Calculated properties

r2SCAN+rVV10 gives monoclinic HfVS4 [P2/c, #13] an electronic density of states near the Fermi level (within about 0.4 eV) of 0.403 states/eV per atom, a spin polarization near EF of 86.78 % and a highest spin magnetic moment among all atomic sites of 1.205 μ_B.